Calculated properties

Task: estimate the r2SCAN+rVV10 result for the band of the O-H stretch of weakly hydrogen-bonded OH bonded to Si (the lower in wavenumber of 2 such; 2 modes per cell) at the reacting site before the step O-H* + HfCp2Me2 → O-Hf(C5H5)2Me* + CH4 on (101)-oriented alpha-cristobalite SiO2 with 4.9 Q3 Si-OH surface sites per nm² (1.6 nm² supercell) (remark: not checked against measurements).
Answer: infrared intensity (per cell, field normal to the surface) 35 km/mol